r2SCAN predicts that Sm<sub>3</sub>RuO<sub>7</sub> [Amm2] has a √⟨u_a²⟩ of Sm at 298 K of 0.067 Å, a square root of the b-axis mean-square displacement of Sm at 298 K of 0.068 Å, an rms displacement of Sm along c at 298 K of 0.098 Å, a √⟨u_a²⟩ of Ru at 298 K of 0.052 Å, a square root of the b-axis mean-square displacement of Ru at 298 K of 0.053 Å and an rms displacement of Ru along c at 298 K of 0.081 Å. r2SCAN predicts that SrAgScSe3 [P21/m] has a √⟨u_a²⟩ of Sc at 298 K of 0.099 Å, a square root of the b-axis mean-square displacement of Sc at 298 K of 0.094 Å, an rms displacement of Sc along c at 298 K of 0.100 Å, a √⟨u_a²⟩ of Se at 298 K of 0.106 Å, a square root of the b-axis mean-square displacement of Se at 298 K of 0.094 Å and an rms displacement of Se along c at 298 K of 0.097 Å. r2SCAN gives BaPr<sub>2</sub>PdO<sub>5</sub> [P4/mbm] an rms displacement of O along c at 298 K of 0.091 Å and a 298 K rms displacement ⟨u_⊥c²⟩^(1/2) of oxygen atoms of 0.096 Å. r2SCAN predicts that BaNd2Sc2O7 [P42/mnm] has an rms displacement of O along c at 298 K of 0.086 Å and a 298 K rms displacement ⟨u_⊥c²⟩^(1/2) of oxygen atoms of 0.084 Å. r2SCAN predicts that MgGe<sub>2</sub>O<sub>5</sub> [P-1] has a √⟨u_a²⟩ of Mg at 298 K of 0.070 Å, a square root of the b-axis mean-square displacement of Mg at 298 K of 0.069 Å, an rms displacement of Mg along c at 298 K of 0.099 Å, a √⟨u_a²⟩ of Ge at 298 K of 0.057 Å, a square root of the b-axis mean-square displacement of Ge at 298 K of 0.056 Å and an rms displacement of Ge along c at 298 K of 0.055 Å. r2SCAN predicts that heidornite (Na<sub>2</sub>Ca<sub>3</sub>B<sub>5</sub>O<sub>8</sub>(SO<sub>4</sub>)<sub>2</sub>(OH)<sub>2</sub>Cl) has a √⟨u_a²⟩ of S at 298 K of 0.081 Å, a square root of the b-axis mean-square displacement of S at 298 K of 0.088 Å, an rms displacement of S along c at 298 K of 0.084 Å, a √⟨u_a²⟩ of Cl at 298 K of 0.130 Å, a square root of the b-axis mean-square displacement of Cl at 298 K of 0.119 Å and an rms displacement of Cl along c at 298 K of 0.125 Å. r2SCAN predicts that Zr<sub>3</sub>WN<sub>6</sub> [Cmc2<sub>1</sub>] has a √⟨u_a²⟩ of N at 298 K of 0.072 Å, a square root of the b-axis mean-square displacement of N at 298 K of 0.075 Å and an rms displacement of N along c at 298 K of 0.071 Å. r2SCAN+U gives CoMnCrO4 [P4122] an rms displacement of Co along c at 298 K of 0.070 Å, a 298 K rms displacement ⟨u_⊥c²⟩^(1/2) of cobalt atoms of 0.069 Å, an rms displacement of Mn along c at 298 K of 0.065 Å, a 298 K rms displacement ⟨u_⊥c²⟩^(1/2) of manganese atoms of 0.059 Å, an rms displacement of Cr along c at 298 K of 0.059 Å and a 298 K rms displacement ⟨u_⊥c²⟩^(1/2) of chromium atoms of 0.058 Å. r2SCAN gives Sr<sub>3</sub>CuPtO<sub>6</sub> [C2/c] a √⟨u_a²⟩ of Sr at 298 K of 0.078 Å, a square root of the b-axis mean-square displacement of Sr at 298 K of 0.080 Å, an rms displacement of Sr along c at 298 K of 0.074 Å, a √⟨u_a²⟩ of Cu at 298 K of 0.070 Å, a square root of the b-axis mean-square displacement of Cu at 298 K of 0.091 Å and an rms displacement of Cu along c at 298 K of 0.069 Å. r2SCAN gives inverse spinel CuGa2O4 [Imma] a √⟨u_a²⟩ of Cu at 298 K of 0.064 Å, a square root of the b-axis mean-square displacement of Cu at 298 K of 0.063 Å, an rms displacement of Cu along c at 298 K of 0.077 Å, a √⟨u_a²⟩ of Ga at 298 K of 0.062 Å, a square root of the b-axis mean-square displacement of Ga at 298 K of 0.059 Å and an rms displacement of Ga along c at 298 K of 0.065 Å. r2SCAN gives neodymium dioxymonocyanamide [P-3m1] an rms displacement of Nd along c at 298 K of 0.075 Å, a 298 K rms displacement ⟨u_⊥c²⟩^(1/2) of neodymium atoms of 0.072 Å, an rms displacement of C along c at 298 K of 0.080 Å, a 298 K rms displacement ⟨u_⊥c²⟩^(1/2) of carbon atoms of 0.092 Å, an rms displacement of O along c at 298 K of 0.087 Å and a 298 K rms displacement ⟨u_⊥c²⟩^(1/2) of oxygen atoms of 0.082 Å. r2SCAN+rVV10 predicts that K2TeCl6 [P21/c] has a √⟨u_a²⟩ of Cl at 298 K of 0.208 Å, a square root of the b-axis mean-square displacement of Cl at 298 K of 0.203 Å and an rms displacement of Cl along c at 298 K of 0.192 Å.